DFT results

We ran r2SCAN+rVV10 on a freestanding anatase (I41/amd) TiO₂ (001) slab with 6 cation layers (zero adsorbate coverage) (remark: not checked against measurements) and found that its γ_surf (mean of both faces) is 1.36 J/m² and its magnitude of the vacuum-level offset between the two faces is 0.00 eV.

We ran PBEsol on r2SCAN+rVV10 geometries on a vacuum-separated Hf₀.₅Zr₀.₅O₂ (1̄01) slab containing 8 cation layers and constructed from the monoclinic structure (space group P21/c) (cations ordered in alternating Hf and Zr planes, 3 NH₃ per surface, in-plane cell area 35 Å²) (remark: not checked against measurements) and found that its γ_surf (mean of both faces, relative to the crystal and free NH3 at 0 K) is 0.19 J/m², its energy with respect to the bulk monoclinic (P21/c) phase and isolated NH₃ at 0 K is 51.7 meV per cation and its [E(slab + n NH₃) − E(bare slab) − n E(NH₃)]/n is -0.885 eV.

When a Pca2_1 HfO₂ (101) slab in vacuum (8 cation layers) (polar axis [001], coverage of 1 H₂O per 36 Å² on each face, with 1 H⁺ per 36 Å² shifted from the positive face to the negative face) is calculated with PBEsol on r2SCAN+rVV10 geometries (remark: not checked against measurements), the γ_surf (mean of both faces, relative to the crystal and free H2O at 0 K) is 0.86 J/m², the energy with respect to the bulk monoclinic (P21/c) phase and isolated H₂O at 0 K is 304.9 meV per cation, the polymorph energy of the bulk from which the slab was cut, measured from the monoclinic (P21/c) bulk is 60.0 meV per cation and the total adsorption energy E_ads of H₂O per cell, referenced to the clean film (negative = exothermic) is -5.031 eV.

When a vacuum-separated ZrO₂ (1̄11) slab containing 8 cation layers and constructed from the monoclinic structure (space group P21/c) (pristine surfaces, 2D lattice optimized, areas of the initial as-cut cell) is calculated with r2SCAN on r2SCAN+rVV10 geometries (remark: not checked against measurements), the γ_surf (mean of both faces) is 1.13 J/m², the excess energy over the monoclinic bulk crystal (space group P21/c) is 196.2 meV per cation and the magnitude of the vacuum-level offset between the two faces is 0.00 eV.

We ran LDA on r2SCAN+rVV10 geometries on free-standing rs-MgO(100) (bulk space group Fm-3m, thickness of 8 cation layers) ((2×2) cell, 2 HCl(ads)/35 Å² on each side) (remark: not checked against measurements) and found that its γ_surf (mean of both faces, relative to the crystal and free HCl at 0 K) is 0.20 J/m², its energy relative to the bulk rock salt (Fm-3m) phase and free HCl at 0 K is 27.4 meV per cation and its [E(slab + n HCl) − E(bare slab) − n E(HCl)]/n is -1.087 eV.

We ran r2SCAN+rVV10 on the 10-cation-layer rutile (P42/mnm) SnO₂(101) slab in vacuum (zero adsorbate coverage) (remark: not checked against measurements) and found that its γ_surf (mean of both faces) is 1.93 J/m², its excess energy over the rutile-type (P42/mnm) bulk crystal is 327.7 meV per cation and its magnitude of the vacuum-level offset between the two faces is 0.00 eV.

When a free-standing (01-12) film of 3 cation layers cut from α (corundum, R-3c) Ga2O3 (indexed on a 5.0 × 5.0 × 13.4 Å cell, bare) is calculated with LDA on r2SCAN+rVV10 geometries (remark: not checked against measurements), the γ_surf (mean of both faces) is 1.74 J/m², the energy relative to the bulk β (C2/m) phase is 954.9 meV per cation, the energy of the crystal that it was cut from relative to the bulk β (C2/m) phase is -6.1 meV per cation and the magnitude of the vacuum-level offset between the two faces is 1.27 eV.

We ran one-shot HSE06 on r2SCAN+rVV10 orbitals and geometries on a freestanding corundum-type Al₂O₃ (α phase, R3̄c) nanosheet with (112̄0) faces and a thickness of 4 cation layers (indices defined for lattice constants 4.8, 4.8, 13.0 Å, nothing adsorbed) (remark: not checked against measurements) and found that its γ_surf (mean of both faces) is 2.12 J/m² and its energy relative to the bulk α (corundum, R-3c) phase is 588.7 meV per cation.

We ran GGA-PBEsol on the (6 1̄ 1) facet of nickel monoaluminide (NiAl) (Pm3̄m) (unreconstructed, vicinal to Al-ended (100), second lowest-energy edge termination in PBEsol at midway chemical potentials, whose least coordinated atom is Al with 6 neighbours, stoichiometric) (remark: not checked against measurements) and found that its γ_surf (chemical potentials midway between the pure elements' limits) is 2.25 J/m².

When a (110)-oriented surface of cobalt disilicide (CoSi₂) (Fm3̄m) is calculated with RPBE//rev-vdW-DF2 (remark: not checked against measurements), the γ_surf is 1.52 J/m².

We ran rev-vdW-DF2 on a (210)-oriented surface of cobalt monosilicide (CoSi) (P2₁3) (outer planes as cut: CoSi/CoSi/CoSi/Si at depths of 0.0/1.4/1.6/1.7 Å) (remark: not checked against measurements) and found that its γ_surf is 2.91 J/m².

When the (111) surface of ScSi (Cmcm) (outer planes as cut: Sc/Sc/Si/Si at depths of 0.0/0.6/0.7/2.5 Å, axes: 4.0 × 9.9 × 3.7 Å) is calculated with optB88-vdW//rev-vdW-DF2 (remark: not checked against measurements), the γ_surf (at mid-range chemical potentials) is 2.17 J/m².

When an unsupported (111) thin film of fluorite-structured CeO₂ (Fm-3m) with 5 cation layers (7 H₂O adsorbed on each surface per 51 Å² cell) is calculated with r2SCAN+rVV10 (remark: this method missed its lab check), the γ_surf (mean of both faces, relative to the crystal and free H2O at 0 K) is -0.75 J/m² and the [E(slab + n H₂O) − E(bare slab) − n E(H₂O)]/n is -0.820 eV.

When a (001)-cut slab of alpha-PbO₂-type GeO₂ (Pbcn) with 10 cationic layers and vacuum on both sides (indices defined for lattice constants 4.3, 5.3, 4.8 Å, nothing adsorbed) is calculated with LDA on r2SCAN+rVV10 geometries (remark: not checked against measurements), the γ_surf (mean of both faces) is 1.76 J/m², the excess energy over the rutile-type (P42/mnm) bulk crystal is 343.4 meV per cation, the energy of the bulk counterpart above bulk rutile (P42/mnm) is 91.3 meV per cation and the magnitude of the vacuum-level offset between the two faces is 0.00 eV.

We ran optB88-vdW//rev-vdW-DF2 on a (103)-oriented surface of molybdenum disilicide (MoSi₂) (I4/mmm) (axes: 3.2 × 3.2 × 7.9 Å) (remark: not checked against measurements) and found that its γ_surf is 2.28 J/m².

We ran LDA on r2SCAN+rVV10 geometries on a free-standing (11-20) film of 7 cation layers cut from wurtzite (P63mc) AlN (bare) (remark: not checked against measurements) and found that its γ_surf (mean of both faces) is 2.58 J/m², its total energy minus that of bulk wurtzite (B4, P63mc) is 614.6 meV per cation and its magnitude of the vacuum-level offset between the two faces is 0.00 eV.